Formula	Symmetry	System	Method	Result
MoPN	P3m1	temperature: 300	Boltzmann equation in PBEsol	mean lattice thermal conductivity at 300 K by the Boltzmann equation in PBEsol 96.92 W/(m K); lattice thermal conductivity in its worst direction at 300 K by the Boltzmann equation in PBEsol 85.26 W/(m K); ratio of the best direction's lattice thermal conductivity to the worst's at 300 K by the Boltzmann equation in PBEsol 1.41; mean width of the phonons, as a share of their frequency, at 300 K by the Boltzmann equation in PBEsol 0.2 %; share of the lattice thermal conductivity that is tunnelling between modes at 300 K by the Boltzmann equation in PBEsol 0.0 %
TaK₂SbO₆	Fm-3m	temperature: 300, grain: 20	Boltzmann equation in PBEsol	mean lattice thermal conductivity at 300 K by the Boltzmann equation in PBEsol 15.97 W/(m K); lattice thermal conductivity in its worst direction at 300 K by the Boltzmann equation in PBEsol 15.97 W/(m K); ratio of the best direction's lattice thermal conductivity to the worst's at 300 K by the Boltzmann equation in PBEsol 1.00; mean width of the phonons, as a share of their frequency, at 300 K by the Boltzmann equation in PBEsol 1.1 %; share of the lattice thermal conductivity that is tunnelling between modes at 300 K by the Boltzmann equation in PBEsol 3 %; mean lattice thermal conductivity in grains of 20 nm at 300 K by the Boltzmann equation in PBEsol 6.84 W/(m K)